Calculated properties

| crystal | symmetry | case | functional | remark | net spin magnetic moment per cell [μB] | maximum atom-resolved spin moment [μB] |
|---|---|---|---|---|---|---|
| monoclinic YSc4N5 | C2/m, No. 12 | V_Sc^× (site 1 of 2), 30-site supercell | rSCAN | doubtful: the moment doesn't fit the electron count, so bands are partly filled on this k-mesh | 1.743 | 0.293 |
| monoclinic WMoS2Se2 | Pm, No. 6 | vanadium atom occupying a Mo lattice site (site 2 of 2), 1 out of 4 | LDA | doubtful | 0.149 | 0.052 |